Simulation summary

LaY3O (space group P4/mmm)
functional: DFT (r2SCAN)
remark: doubtful: the cell and its end members may not have kept one structure
La4O–Y4O mixing energy (Pm-3m endmembers as reference): -42.02 meV per atom